Calculations on tetragonal Ag2Al2La (I4/mmm) with r²SCAN (remark: without LO-TO splitting) yield a highest optical phonon frequency at Γ of 336 cm-1.

With GGA-PBEsol, we obtain for monoclinic GaInSSe2 (Cc) (-1.5% (010) biaxial strain, out-of-plane dimension fixed) (remark: doubtful) an εs of 12.5.

Calculations on tetragonal AlRh (I41/amd) (same cell size and shape as AlCu) with HISS yield a theoretical E_gap of 0.00 eV.

Calculations on triclinic CsSe3Si (P-1) with PET-MAD-S 1.6+D3(BJ) (machine-learned potential) yield a bulk elastic modulus of 16 GPa.

With HSE, we obtain for orthorhombic Pt3Sc2Zr (Immm) an average DOS within approximately ±0.2 eV of the Fermi level of 0.381 states/eV per atom.

Calculations on trigonal N3Ru5W (P3m1) with MACE-MPA-0 (machine-learned potential) (remark: without LO-TO splitting) yield a highest optical phonon frequency at Γ of 458 cm-1.

With MACE-MPA-0 (machine-learned potential), we obtain for tetragonal CrMn6Nb4V (I4/mmm) a formation energy per atom of -0.10 eV/atom.

With HSE, we obtain for trigonal CdMgSTe (P3m1) (ε_[0001] = +0.5%, uniaxial) a lattice parameter a of 4.351 angstrom, a c lattice constant of 7.120 angstrom, a density of 4.215 g/cm^3, a mean NN distance of 2.562 angstrom, a shortest bond length from S to its first coordination sphere of 2.442 angstrom and a longest S bond length in the first coordination shell of 2.623 angstrom.

With AM05, we obtain for tetragonal CdNiPtZn (I-4m2) a volume per atom of 14.3 Å³/atom.

Calculations on trigonal Be3Cd3Se4Te2 (P3m1) with HSE yield a formation energy per atom of -0.60 eV/atom.

With rev-vdW-DF2, we obtain for rhombohedral AsCuRb5Sb (R3m) an orientationally averaged effective hole mass (harmonic average) of 1.159 m₀, a G_Hill of 5.25 GPa, a VRH-averaged elastic modulus E of 14.18 GPa, an elastic stiffness coefficient c11 of 28.88 GPa and an elastic stiffness coefficient c12 of 13.80 GPa.

With mTASK, we obtain for tetragonal CaCsH4K (I4mm) an orientationally averaged effective hole mass (harmonic average) of 1.948 m₀.